Simulation summary

Q: What does LAK give for interstitial fluorine in an amorphous HfO2 stack between TiN(001) electrodes, enriched by 5.2 O per nm² (8.8 Å from the outer electrode plane, interface 1, amorphous HfO2 region, 8.6×10¹³ per cm²) (remark: one site in one model)?
A: The charge state adopted at the electrode's Fermi energy is -1 e, the number of electrons transferred from the defect to the electrode (Bader) is -0.32 and the Q_Bader(F) is -0.78 e.